Simulation summary

amorphous SiO₂ surface with 4.1 OH groups per nm², band of the bend of OH bonded to Si (mixed with the motion of the slab's own bonds; Si-O stretch of OH bonded to Si; one mode per cell) at the reacting site after the step O-H* + SiH2I2 → O-SiH2I* + HI, cell area 1.5 nm² / r2SCAN+rVV10 (remark: one small patch, and a learned potential made the glass; the product may have lower forms) / share of the named motion in the band: 50 %